Calculated properties

At the DFT-HSE06 level, the V(N)-B(N) associate in h-BN in No. 194 (at the measured lattice, charge 0, spin 1/2, about Cs symmetry, nucleus: B with 2 N at 1.44 to 1.47 Å and 1 B at 1.63 Å, 1.63 Å from the atom with the most spin) (remark: in a test radical the isotropic part was over 25% off the all-electron value) shows a principal ¹¹B hyperfine coupling constant of smallest magnitude of -6.11 MHz, a ¹¹B principal hyperfine component A_2 (intermediate in magnitude) of -14.6 MHz, a largest-magnitude principal value of the ¹¹B hyperfine tensor of -16.6 MHz and a core-polarization contribution to the ¹¹B isotropic hyperfine coupling constant of -3.32 MHz.
At the DFT-HSE06 level, the B(Si)-B(Si) associate in sinoite (N₂OSi₂) (charge -1, spin 1/2, about C1 symmetry, nucleus: B with 1 O at 1.46 Å and 3 N at 1.55 to 1.68 Å, part of the defect, 1.68 Å from the atom with the most spin) (remark: in a test radical the isotropic part was over 25% off the all-electron value) shows a principal ¹¹B hyperfine coupling constant of smallest magnitude of -11.0 MHz, a ¹¹B principal hyperfine component A_2 (intermediate in magnitude) of -16.5 MHz, a largest-magnitude principal value of the ¹¹B hyperfine tensor of -17.7 MHz and a core-polarization contribution to the ¹¹B isotropic hyperfine coupling constant of 1.85 MHz.